Simulation summary

When dissociative ionization of gaseous CF$_{3}$CH$_{2}$CH$_{3}$ into CH$_{3}$CH$_{2}$CF$_{2}$ + F⁺ + 2 e⁻ by electron impact (parent molecule: 1,1,1-trifluoropropane) is calculated with r2SCAN-D4//ωB97X-D3(BJ), the 0 K thermochemical threshold energy is 22.82 eV. We ran r2SCAN-D4//ωB97X-D3(BJ) on the gas-phase dissociative ionization e⁻ + BH3(CO) → BH2(CO) + H⁺ + 2 e⁻ (remark: not checked against measurements) and found that its 0 K thermochemical threshold energy is 16.77 eV.